DFT results

r2SCAN meta-GGA gives the 193Ir Mössbauer spectrum of Ti2Ir5GaB2 (P4/mbm) a ⟨δ⟩ relative to Ir metal of -0.12 mm/s.
HSE06 hybrid DFT predicts that YNbO8Se2 (Cmce) has a calculated smallest direct gap of 3.86 eV and a calculated E_g (with SOC) of 3.82 eV.